We ran r2SCAN+U+rVV10 on CrI₃ (C2/m) and found that its net magnetic moment is 0.75 μB/atom. In the lab, CrI3 (phase not stated) shows a saturation moment per atom of 0.775 μB (approximate).

When UPdSe₄ (P2/m) is calculated with r2SCAN+rVV10, the net magnetic moment is 0.00 μB/atom.

When GaMn₂Ti₃ (P4/mmm) is calculated with r2SCAN meta-GGA, the net magnetic moment is 0.00 μB/atom.

We ran r2SCAN meta-GGA on Ca6Ir2Au (Immm) and found that its net magnetic moment is 0.03 μB/atom.